Simulation summary

At the rev-vdW-DF2 level, substitutional Mg on the Ti site 4.5 Å below the Si-terminated C49-TiSi2(021) surface (axes a < c < b) (remark: the real surface would probably be partly covered by its own adatoms) shows a z(Mg) − z(top atoms of clean surface) of -4.42 angstrom, a Δr(Mg) relative to the lattice site of 0.09 angstrom, a nearest-neighbor Mg–Si distance of 2.61 angstrom, a Bader charge of the magnesium atom of 1.55 e and a maximum displacement of the host atoms of 0.14 angstrom.